DFT results

[rev-vdW-DF2//r2SCAN+rVV10] bulk MnCl2 (R-3m), etch reaction MnCl2(s) + 2 CH3COOH(g) → Mn(CH3COO)2(g) + 2 HCl(g) (remark: only r2SCAN+rVV10 has a lab check's verdict): ΔE_overall per atom removed = 2.27 eV
[rev-vdW-DF2//r2SCAN+rVV10] SrF2(111) facet, reaction Sr* + 2 F* + 2 PEt3(g) → Sr vacancy + SrF2(PEt3)2(g) at a top Sr atom (originally bonded to 7 F), 1.29 nm² cell (remark: not checked against measurements): ΔE_overall per atom removed = 4.78 eV
[r2SCAN+rVV10] crystalline ScF3 (Pm-3m), etch reaction ScF3(s) + 3 HNMe2(g) → Sc(NMe2)3(g) + 3 HF(g): ΔE_overall per atom removed = 7.86 eV
[RPBE//r2SCAN+rVV10] GaF3(01-12) with one added GaF3 unit, reaction Ga* + 3 F* + 3 HNMe2(g) → Ga(NMe2)3(g) + 3 HF(g) at the added Ga atom (originally bonded to 6 F), 2.01 nm² cell (remark: r2SCAN+rVV10 missed its lab check on which materials etch): ΔE_overall per atom removed = 2.84 eV
[rev-vdW-DF2//r2SCAN+rVV10] CoF2(110), reaction Co* + 2 F* + Sn(acac)2(g) → Co vacancy + CoF(acac)(g) + SnF(acac)(g) at a top Co atom (originally bonded to 5 F), 1.25 nm² cell (remark: r2SCAN+rVV10 missed its lab check on which materials etch; its electronic state is in doubt): ΔE_overall per atom removed = 2.21 eV
[rev-vdW-DF2//r2SCAN+rVV10] crystalline HfF4 (C2/c), etch reaction HfF4(s) + N2H4(g) → HfF4(N2H4)(g) (remark: only r2SCAN+rVV10 has a lab check's verdict): ΔE_overall per atom removed = 0.98 eV
[RPBE//r2SCAN+rVV10] bare β-Ga2O3(010), reaction Ga* + 3 CH3SH(g) → Ga vacancy holding 3 H + Ga(SCH3)3(g) at a top Ga atom (originally bonded to 3 O), 1.37 nm² cell (remark: r2SCAN+rVV10 missed its lab check on which materials etch; the surface is metastable, as it has a lower form): ΔE_overall per atom removed = -3.17 eV
[ωB97M-V//r2SCAN+rVV10] crystalline InF3 (R-3c), etch reaction InF3(s) + 2 CF3COOH(g) → InF(CF3COO)2(g) + 2 HF(g) (remark: only r2SCAN+rVV10 has a lab check's verdict): ΔE_overall per atom removed = 2.59 eV
[rev-vdW-DF2//r2SCAN+rVV10] glassy HfOF2, reaction Hf* + 4 F* + SiH4(g) → Hf vacancy + HfHF3(g) + SiH3F(g) at a top Hf atom (originally bonded to 6 F), 1.39 nm² cell (remark: r2SCAN+rVV10 missed its lab check on which materials etch; one site of one small amorphous model): ΔE_overall per atom removed = 3.23 eV
[ωB97M-V//r2SCAN+rVV10] α-AlF3(01-12) at its sixfold site, reaction Al* + 3 F* + Hacac(g) → Al vacancy + AlF2(acac)(g) + HF(g) at a top Al atom (originally bonded to 6 F), 1.92 nm² cell (remark: r2SCAN+rVV10 missed its lab check on which materials etch): ΔE_overall per atom removed = 4.31 eV
[RPBE//r2SCAN+rVV10] HfF4(-111) facet, reaction Hf* + 4 F* + 3 CH3OH(g) → Hf vacancy + HfF(OCH3)3(g) + 3 HF(g) at a top Hf atom (originally bonded to 6 F), 1.78 nm² cell (remark: r2SCAN+rVV10 missed its lab check on which materials etch): ΔE_overall per atom removed = 2.64 eV
[HSE06-D3(BJ)//r2SCAN+rVV10] NiCl2(10-14) + 1 NiCl2 unit, reaction Ni* + 2 Cl* + 2 PEt3(g) → NiCl2(PEt3)2(g) at the added Ni atom (originally bonded to 4 Cl), 1.44 nm² cell (remark: not checked against measurements; another spin state is close in energy): ΔE_overall per atom removed = -1.73 eV
[ωB97M-V//r2SCAN+rVV10] CdF2(111) facet, reaction Cd* + 2 F* + 2 pyridine(g) → Cd vacancy + CdF2(py)2(g) (py = pyridine) at a top Cd atom (originally bonded to 7 F), 1.50 nm² cell (remark: not checked against measurements): ΔE_overall per atom removed = 2.86 eV
[HSE06-D3(BJ)//r2SCAN+rVV10] crystalline MgF2 (P42/mnm), etch reaction MgF2(s) + 2 THF(g) → MgF2(THF)2(g) (remark: only r2SCAN+rVV10 has a lab check's verdict): ΔE_overall per atom removed = 1.90 eV
[HSE06-D3(BJ)//r2SCAN+rVV10] ZnF2(110) + 1 ZnF2 unit, reaction Zn* + 2 F* + 2 HCOOH(g) → Zn(HCOO)2(g) + 2 HF(g) at the added Zn atom (originally bonded to 5 F), 1.65 nm² cell (remark: r2SCAN+rVV10 missed its lab check on which materials etch): ΔE_overall per atom removed = 1.65 eV
[r2SCAN+rVV10] β-ZrF4(100) with one extra ZrF4 unit, reaction Zr* + 4 F* + 4 iPrOH(g) → Zr(OiPr)4(g) + 4 HF(g) at the added Zr atom (originally bonded to 6 F), 1.54 nm² cell (remark: this method missed its lab check on which materials etch): ΔE_overall per atom removed = 3.87 eV
[HSE06-D3(BJ)//r2SCAN+rVV10] fluorinated monoclinic ZrO2(-111), with 18.0 F per nm², reaction Zr* + 4 F* + 3 Ga(NMe2)3(g) → Zr vacancy + ZrF(NMe2)3(g) + 3 GaF(NMe2)2(g) at a top Zr atom (originally bonded to 6 F; already out on the surface, 6.4 Å from its lattice site), in a rebuilt form of the surface, 1.33 nm² cell (remark: r2SCAN+rVV10 missed its lab check on which materials etch; the last uptake includes an O atom's return to its site; the surface has many rebuilt forms, and lower ones may exist; the surface is metastable, as it has a lower form): ΔE_overall per atom removed = 3.76 eV
[rev-vdW-DF2//r2SCAN+rVV10] crystalline BaF2 (Fm-3m), etch reaction BaF2(s) + 2 H(Me2amd)(g) → Ba(Me2amd)2(g) + 2 HF(g) (Me2amd = N,N'-dimethylacetamidinate) (remark: only r2SCAN+rVV10 has a lab check's verdict): ΔE_overall per atom removed = 5.12 eV
[HSE06-D3(BJ)//r2SCAN+rVV10] fluorinated bixbyite Y2O3(111), with 3.1 F per nm², reaction Y* + 3 F* + PMe3(g) → Y vacancy + YF3(PMe3)(g) at a top Y atom (originally bonded to 3 O and 3 F), 1.94 nm² cell (remark: not checked against measurements): ΔE_overall per atom removed = 7.28 eV
[HSE06-D3(BJ)//r2SCAN+rVV10] fluorinated anatase TiO2(101), with 10.3 F per nm², reaction Ti* + 4 F* + 4 HCOOH(g) → Ti vacancy + Ti(HCOO)4(g) + 4 HF(g) at a top Ti atom (originally bonded to 4 O and 2 F), 1.16 nm² cell (remark: r2SCAN+rVV10 missed its lab check on which materials etch): ΔE_overall per atom removed = 5.38 eV
[HSE06-D3(BJ)//r2SCAN+rVV10] crystalline CuCl (F-43m), etch reaction CuCl(s) + Hacnac(g) → Cu(acnac)(g) + HCl(g) (acnac = 4-iminopent-2-en-2-olate) (remark: only r2SCAN+rVV10 has a lab check's verdict): ΔE_overall per atom removed = 2.78 eV
[rev-vdW-DF2//r2SCAN+rVV10] crystalline CuI (F-43m), etch reaction CuI(s) + PMe3(g) → CuI(PMe3)(g) (remark: only r2SCAN+rVV10 has a lab check's verdict): ΔE_overall per atom removed = 0.09 eV
[r2SCAN+rVV10] Fe(110) surface with an adatom, reaction Fe* + 2 HCl(g) + TMEDA(g) → FeCl2(TMEDA)(g) + H2(g) (TMEDA = tetramethylethylenediamine) at the added Fe atom (originally bonded to 4 Fe), 1.44 nm² cell (remark: not checked against measurements): ΔE_overall per atom removed = -2.28 eV
[rev-vdW-DF2//r2SCAN+rVV10] crystalline PbF2 (Fm-3m), etch reaction PbF2(s) + H2(g) → PbHF(g) + HF(g) (remark: only r2SCAN+rVV10 has a lab check's verdict): ΔE_overall per atom removed = 3.54 eV
[RPBE//r2SCAN+rVV10] SnF4(001) facet, reaction Sn* + 4 F* + 3 SiI4(g) → Sn vacancy + SnFI3(g) + 3 SiFI3(g) at a top Sn atom (originally bonded to 6 F), 1.65 nm² cell (remark: r2SCAN+rVV10 missed its lab check on which materials etch): ΔE_overall per atom removed = -1.88 eV
[RPBE//r2SCAN+rVV10] amorphous SiO2 with a free OH coverage of 1.4 per nm², reaction Si* + 4 CH3SH(g) → Si vacancy holding 4 H + Si(SCH3)4(g) at a top Si atom (originally bonded to 4 O), 1.45 nm² cell (remark: r2SCAN+rVV10 missed its lab check on which materials etch; a state may be metastable; another Si also takes a fifth neighbour, which the equation doesn't show; one patch of a glass that a learned potential made; the site is in a strained three-membered ring; the surface is metastable, as it has a lower form): ΔE_overall per atom removed = 0.01 eV
[rev-vdW-DF2//r2SCAN+rVV10] FeCl2(10-14) facet, reaction Fe* + 2 Cl* + 2 pyridine(g) → Fe vacancy + FeCl2(py)2(g) (py = pyridine) at a top Fe atom (originally bonded to 5 Cl), 1.50 nm² cell (remark: not checked against measurements; includes a rearrangement of the surface; its electronic state is in doubt; the vacancy's form may be peculiar to r2SCAN+rVV10): ΔE_overall per atom removed = -0.93 eV
[r2SCAN+rVV10] crystalline LaF3 (P-3c1), etch reaction LaF3(s) + 2 CH3CN(g) → LaF3(CH3CN)2(g): ΔE_overall per atom removed = 2.95 eV
[ωB97M-V//r2SCAN+rVV10] crystalline CaF2 (Fm-3m), etch reaction CaF2(s) + CO(g) → CaF2(CO)(g) (remark: only r2SCAN+rVV10 has a lab check's verdict): ΔE_overall per atom removed = 4.28 eV
[HSE06-D3(BJ)//r2SCAN+rVV10] crystalline PdCl2 (Pnnm), etch reaction PdCl2(s) + H2(g) → PdHCl(g) + HCl(g) (remark: only r2SCAN+rVV10 has a lab check's verdict): ΔE_overall per atom removed = 2.98 eV
[RPBE//r2SCAN+rVV10] bulk Ni (Fm-3m), etch reaction Ni(s) + 4 PF3(g) → Ni(PF3)4(g) (remark: only r2SCAN+rVV10 has a lab check's verdict): ΔE_overall per atom removed = -1.39 eV
[RPBE//r2SCAN+rVV10] CrF3(01-12), fivefold site, reaction Cr* + 3 F* + 2 Hhfac(g) → Cr vacancy + CrF(hfac)2(g) + 2 HF(g) at a top Cr atom (originally bonded to 5 F), 1.27 nm² cell (remark: r2SCAN+rVV10 missed its lab check on which materials etch; includes a rearrangement of the surface): ΔE_overall per atom removed = 2.38 eV